{"compound": "SrEuPBr", "space_group": "#160", "method": "r2SCAN+rVV10", "m(Eu) [Bohr magnetons]": 6.82, "m(P) [Bohr magnetons]": -0.07}
{"compound": "MgRhPt6", "space_group": "#123", "method": "r2SCAN", "m(Rh) [Bohr magnetons]": 0.99}
{"compound": "TlCuNpBr6", "space_group": "#163", "method": "r2SCAN+U+rVV10", "m(Np) [Bohr magnetons]": 3.00}
{"compound": "Mg2ZrFe9", "space_group": "#166", "method": "r2SCAN", "m(Mg) [Bohr magnetons]": -0.17, "m(Zr) [Bohr magnetons]": -0.61}
{"compound": "C18H28MnN6O2S2", "space_group": "P-1", "method": "r2SCAN+rVV10", "m(Mn) [Bohr magnetons]": 4.17}
{"compound": "ScNi4Au", "space_group": "F-43m", "method": "r2SCAN", "m(Sc) [Bohr magnetons]": -0.10, "m(Ni) [Bohr magnetons]": 0.38}
{"compound": "EuH2 (europium dihydride)", "space_group": "#62", "method": "r2SCAN", "m(Eu) [Bohr magnetons]": 6.60}
{"compound": "BaCoAuP", "space_group": "#129", "method": "r2SCAN", "m(Co) [Bohr magnetons]": 0.68}
{"compound": "Mg5NiCu4", "space_group": "#123", "method": "r2SCAN", "m(Ni) [Bohr magnetons]": 0.31}
{"compound": "FeV5Te12", "space_group": "#11", "method": "r2SCAN+rVV10", "m(Fe) [Bohr magnetons]": 2.46}
{"compound": "Gd2(CO3)3", "space_group": "#199", "method": "r2SCAN", "m(Gd) [Bohr magnetons]": 6.90}
{"compound": "LaHf2Co9", "space_group": "R-3m", "method": "r2SCAN", "m(La) [Bohr magnetons]": -0.22, "m(Hf) [Bohr magnetons]": -0.35}
{"compound": "EuHgSn", "space_group": "P63mc", "method": "r2SCAN", "m(Eu) [Bohr magnetons]": 6.88, "m(Sn) [Bohr magnetons]": -0.03}
{"compound": "C24H32N6NiO12", "space_group": "#2", "method": "r2SCAN+rVV10", "m(Ni) [Bohr magnetons]": 1.63}
{"compound": "Ta6CrAl", "space_group": "#200", "method": "r2SCAN", "m(Ta) [Bohr magnetons]": -0.11, "m(Cr) [Bohr magnetons]": 2.46}
{"compound": "CaCoC2", "space_group": "#9", "method": "r2SCAN", "m(Co) [Bohr magnetons]": 1.03}
{"compound": "MnPd7Te2", "space_group": "#139", "method": "r2SCAN", "m(Mn) [Bohr magnetons]": 4.28}
{"compound": "ZrMnRu2", "space_group": "#123", "method": "r2SCAN", "m(Zr) [Bohr magnetons]": -0.06, "m(Mn) [Bohr magnetons]": 3.73, "m(Ru) [Bohr magnetons]": -0.05}
{"compound": "Fe2Ni9Zn", "space_group": "#123", "method": "r2SCAN", "m(Fe) [Bohr magnetons]": 3.14, "m(Zn) [Bohr magnetons]": -0.05}
{"compound": "C10H6CuN4O4", "space_group": "#14", "method": "r2SCAN+rVV10", "m(Cu) [Bohr magnetons]": 0.65}
{"compound": "Nb3CrMn2", "space_group": "#123", "method": "r2SCAN", "m(Cr) [Bohr magnetons]": 1.03, "m(Mn) [Bohr magnetons]": 0.29}
{"compound": "Am2Ta2O7", "space_group": "#227", "method": "r2SCAN", "m(Am) [Bohr magnetons]": 5.82, "m(Ta) [Bohr magnetons]": 0.15}
{"compound": "Ba2Sr6PdPt", "space_group": "#225", "method": "r2SCAN", "m(Ba) [Bohr magnetons]": 0.09}
{"compound": "C8H4CuN4NiS4", "space_group": "P42/mmc", "method": "r2SCAN+rVV10", "m(Cu) [Bohr magnetons]": 0.59, "m(N) [Bohr magnetons]": 0.06}